r2SCAN+rVV10 run on unsupported 6-cation-layer Hf₀.₅Zr₀.₅O₂ (110) slab cleaved from the tetragonal P42/nmc phase, indexed on a 3.6 × 3.6 × 5.2 Å cell, Hf and Zr in alternate planes, at +3% biaxial strain, bare, held to its symmetry (remark: not checked against measurements; keeps its phase only while its symmetry is held) finished: surface stress fxx (x along the 5.21 Å cell edge, tensile > 0) = 3.45 N/m, surface stress ⊥ 5.21 Å cell edge (+ tensile, − compressive) = 6.67 N/m, absolute value of the shear surface stress τxy with x parallel to the 5.21 Å lattice vector = 0.01 N/m